First-principles data

HSE06 gives the hydrogen interstitial adjacent to the oxygen vacancy (H_i–V_O) in alpha-alumina (R-3c, No. 167) (q = 0, S = 1/2, approximately C1 symmetry) (remark: this charge is never the stable one) a total aluminum spin population of 0.50 electrons, a total hydrogen spin population of 0.23 electrons and a total oxygen spin population of 0.27 electrons.

r²SCAN on HSE06 geometries predicts that the hydrogen interstitial adjacent to a carbon substitutional on nitrogen (H_i–C_N) in aluminum nitride (-1 charge state, S = 1/2, symmetry close to Cs) (remark: this charge is never the stable one) has a total aluminum spin population of 0.17 electrons, a total carbon spin population of 0.24 electrons, a total hydrogen spin population of 0.39 electrons and a total nitrogen spin population of 0.19 electrons.